Computed values

3C-carborundum [F-43m], point defect H_i, 3C polytype, charge 0, spin 1/2, about Cs symmetry, nucleus: C with 4 Si at 1.87 to 1.89 Å, 4.42 Å from the atom with the most spin, mean of 3 alike by HSE06 (remark: this charge is never the stable one; the cell is far too small for this state) => isotropic ¹³C hyperfine coupling a 31.1 MHz, axial ¹³C hyperfine coupling b (A∥ = a + 2b) 0.28 MHz, net spin on the atom (in its Voronoi cell) 0.007 electrons, net s spin on the atom (in its PAW sphere) 0.004 electrons, net p spin on the atom (in its PAW sphere) 0.002 electrons
cubic diamond (carbon), point defect Cl_C, charge -1, spin 1, about C2v symmetry, nucleus: C with 4 C at 1.53 to 1.54 Å, 3.72 Å from the atom with the most spin, mean of 4 alike by r²SCAN on HSE06 geometries (remark: in a test radical the isotropic part was over 25% off the all-electron value) => isotropic ¹³C hyperfine coupling a 8.53 MHz, axial ¹³C hyperfine coupling b (A∥ = a + 2b) 0.62 MHz